Computed values

1. SrNb$_8$O$_{14}$ in Pbam, #55, Cu$_{\mathrm{i}}$ defect: a hydrogen-like model (on r2SCAN's band mass) (remark: a hydrogen-like estimate) E$_C$ − E$_D$ 0.03 eV, depth of the deepest CTL from the closest band edge 0.03 eV
2. gamma-Ca$_2$GeO$_4$, Cd$_{\mathrm{i}}$ defect: r2SCAN, against HSE06's band edges E$_C$ − E$_D$ 1.72 eV, depth of the deepest CTL from the closest band edge 1.78 eV
3. Li$_4$TaNb$_3$O$_{12}$ in R3, #146, Hf$_{\mathrm{Ta}}$ defect: r2SCAN, against HSE06's band edges E$_C$ − E$_D$ 4.05 eV, acceptor energy level E$_A$ measured from the top of the valence band 1.06 eV, depth of the deepest CTL from the closest band edge 1.06 eV, peak emission energy E$_{em}$ of the defect 2.68 eV, classical capture barrier height in the configuration coordinate diagram 1.40 eV
4. Bi$_7$Ta$_3$O$_{18}$ in P1, #1, Be$_{\mathrm{i}}$ defect: r2SCAN, against HSE06's band edges E$_C$ − E$_D$ 0.70 eV, depth of the deepest CTL from the closest band edge 0.70 eV
5. 3R-MoSe$_2$ in R3m, #160, Cl$_{\mathrm{i}}$ defect: r2SCAN+rVV10, against HSE06's band edges E$_C$ − E$_D$ 0.90 eV, acceptor energy level E$_A$ measured from the top of the valence band 0.51 eV, depth of the deepest CTL from the closest band edge 0.51 eV
6. Hg2CdTe2Se in Cmc21, interstitial Na: a hydrogen-like model (on r2SCAN+rVV10's band mass) (remark: a hydrogen-like estimate) E$_C$ − E$_D$ 0.00 eV, depth of the deepest CTL from the closest band edge 0.00 eV
7. Sr$_4$Bi$_2$O in I4mm, #107, Te$_{\mathrm{Bi}}$ defect: a hydrogen-like model (on r2SCAN+rVV10's band mass) (remark: a hydrogen-like estimate) E$_C$ − E$_D$ 0.01 eV, depth of the deepest CTL from the closest band edge 0.01 eV
8. wolframite-type GaTaO$_4$, Sc$_{\mathrm{i}}$ defect: r2SCAN, against HSE06's band edges E$_C$ − E$_D$ 0.38 eV, acceptor energy level E$_A$ measured from the top of the valence band 4.76 eV, depth of the deepest CTL from the closest band edge 1.07 eV
9. Zn$_4$Se$_3$S in R3m, #160, Co$_{\mathrm{i}}$ defect: r2SCAN, against HSE06's band edges E$_C$ − E$_D$ 0.12 eV, depth of the deepest CTL from the closest band edge 0.12 eV
10. Al$_2$Si$_2$O$_7$ in C2/c, #15, F$_{\mathrm{i}}$ defect: r2SCAN, against HSE06's band edges E$_C$ − E$_D$ 5.74 eV, acceptor energy level E$_A$ measured from the top of the valence band 1.93 eV, depth of the deepest CTL from the closest band edge 1.93 eV
11. Cu$_2$CdGeTe$_3$Se in Cm, #8, Ni$_{\mathrm{i}}$ defect: r2SCAN+rVV10, against HSE06's band edges E$_C$ − E$_D$ 0.41 eV, depth of the deepest CTL from the closest band edge 0.24 eV
12. RhAsTe in P2$_1$3, #198, H$_{\mathrm{i}}$ defect: a hydrogen-like model (on r2SCAN+rVV10's band mass) (remark: a hydrogen-like estimate) E$_C$ − E$_D$ 0.04 eV, depth of the deepest CTL from the closest band edge 0.04 eV
13. In$_2$TeSe$_4$ in I4/m, #87, Ti$_{\mathrm{Te}}$ defect: r2SCAN+rVV10, against HSE06's band edges E$_C$ − E$_D$ 1.06 eV, depth of the deepest CTL from the closest band edge 0.99 eV
14. AgMg$_2$InTe$_4$ in I-42m, #121, Si$_{\mathrm{Te}}$ defect: r2SCAN+rVV10, against HSE06's band edges E$_C$ − E$_D$ 1.85 eV, acceptor energy level E$_A$ measured from the top of the valence band 1.13 eV, depth of the deepest CTL from the closest band edge 0.93 eV, peak emission energy E$_{em}$ of the defect 0.88 eV, classical capture barrier height in the configuration coordinate diagram 0.79 eV
15. AgHg$_2$BS$_4$ in Pmn2$_1$, #31, Be$_{\mathrm{B}}$ defect: r2SCAN, against HSE06's band edges E$_C$ − E$_D$ 1.30 eV, acceptor energy level E$_A$ measured from the top of the valence band 0.34 eV, depth of the deepest CTL from the closest band edge 0.34 eV
16. BeZnSi2As4 in I-4, Co on Si's site: r2SCAN, against HSE06's band edges E$_C$ − E$_D$ 1.57 eV, acceptor energy level E$_A$ measured from the top of the valence band 0.71 eV, depth of the deepest CTL from the closest band edge 0.71 eV, peak emission energy E$_{em}$ of the defect 0.87 eV, classical capture barrier height in the configuration coordinate diagram 1.09 eV
17. GaAl$_3$P$_4$ in P-43m, #215, Cr$_{\mathrm{Al}}$ defect: r2SCAN, against HSE06's band edges E$_C$ − E$_D$ 1.53 eV, acceptor energy level E$_A$ measured from the top of the valence band 1.57 eV, depth of the deepest CTL from the closest band edge 0.79 eV
18. MgO in Fm-3m, Pd on Mg's site: r2SCAN, against HSE06's band edges E$_C$ − E$_D$ 4.11 eV, acceptor energy level E$_A$ measured from the top of the valence band 4.53 eV, depth of the deepest CTL from the closest band edge 2.43 eV
19. AgZn3GaS5 in P1, Sb on S's site: r2SCAN, against HSE06's band edges E$_C$ − E$_D$ 2.11 eV, acceptor energy level E$_A$ measured from the top of the valence band 1.23 eV, depth of the deepest CTL from the closest band edge 1.23 eV
20. HfO$_2$ in Pca2$_1$, #29, O$_{\mathrm{i}}$ defect: r2SCAN, against HSE06's band edges E$_C$ − E$_D$ 5.31 eV, acceptor energy level E$_A$ measured from the top of the valence band 2.20 eV, depth of the deepest CTL from the closest band edge 2.20 eV
21. pyrite-type PtN$_2$, Cu$_{\mathrm{Pt}}$ defect: r2SCAN, against HSE06's band edges E$_C$ − E$_D$ 1.75 eV, acceptor energy level E$_A$ measured from the top of the valence band 0.84 eV, depth of the deepest CTL from the closest band edge 0.84 eV
22. Zn$_3$BeSe$_4$ in P-43m, #215, Co$_{\mathrm{Zn}}$ defect: r2SCAN, against HSE06's band edges E$_C$ − E$_D$ 2.98 eV, acceptor energy level E$_A$ measured from the top of the valence band 2.29 eV, depth of the deepest CTL from the closest band edge 0.70 eV
23. 8H-SiC in P6$_3$mc, #186, vanadium incorporated on the silicon sublattice: r2SCAN, against HSE06's band edges E$_C$ − E$_D$ 1.13 eV, acceptor energy level E$_A$ measured from the top of the valence band 2.29 eV, depth of the deepest CTL from the closest band edge 1.13 eV, peak emission energy E$_{em}$ of the defect 1.22 eV, classical capture barrier height in the configuration coordinate diagram 1.25 eV
24. Sr9Sn3O2 in P-3m1, interstitial Li: a hydrogen-like model (on r2SCAN's band mass) (remark: a hydrogen-like estimate) E$_C$ − E$_D$ 0.00 eV, depth of the deepest CTL from the closest band edge 0.00 eV
25. NdIO$_5$ in C2/c, #15, v$_{\mathrm{O}}$ defect: r2SCAN, against HSE06's band edges (remark: 4f levels left out) E$_C$ − E$_D$ 1.99 eV, depth of the deepest CTL from the closest band edge 1.07 eV
26. In$_4$GeS$_4$ in Pa-3, #205, C$_{\mathrm{i}}$ defect: r2SCAN, against HSE06's band edges E$_C$ − E$_D$ 0.98 eV, depth of the deepest CTL from the closest band edge 0.98 eV
27. GeSe2 in Fdd2, Sb on Ge's site: r2SCAN+rVV10, against HSE06's band edges E$_C$ − E$_D$ 1.56 eV, acceptor energy level E$_A$ measured from the top of the valence band 1.35 eV, depth of the deepest CTL from the closest band edge 1.13 eV
28. anatase TiO$_2$ in I4$_1$/amd, #141, O$_{\mathrm{i}}$ defect: r2SCAN, against HSE06's band edges E$_C$ − E$_D$ 2.57 eV, acceptor energy level E$_A$ measured from the top of the valence band 2.71 eV, depth of the deepest CTL from the closest band edge 1.06 eV
29. Cu$_2$GaAlS$_4$ in I-4, #82, H$_{\mathrm{i}}$ defect: r2SCAN, against HSE06's band edges E$_C$ − E$_D$ 1.30 eV, depth of the deepest CTL from the closest band edge 1.30 eV, acceptor energy level E$_A$ measured from the top of the valence band 1.31 eV, E$_f$(H_i⁺, E$_F$ = E$_{VBM}$) 0.89 eV
30. BaAs2 in Pc, interstitial H: r2SCAN, against HSE06's band edges E$_C$ − E$_D$ 0.21 eV, depth of the deepest CTL from the closest band edge 0.21 eV, acceptor energy level E$_A$ measured from the top of the valence band 0.67 eV, E$_f$(H_i⁺, E$_F$ = E$_{VBM}$) 0.74 eV
31. Y$_3$BiO$_6$ in R-3, #148, Pd$_{\mathrm{Bi}}$ defect: r2SCAN, against HSE06's band edges E$_C$ − E$_D$ 2.68 eV, acceptor energy level E$_A$ measured from the top of the valence band 1.64 eV, depth of the deepest CTL from the closest band edge 1.68 eV
32. B3 BeS, Ge$_{\mathrm{S}}$ defect: r2SCAN, against HSE06's band edges E$_C$ − E$_D$ 2.17 eV, acceptor energy level E$_A$ measured from the top of the valence band 2.35 eV, depth of the deepest CTL from the closest band edge 1.92 eV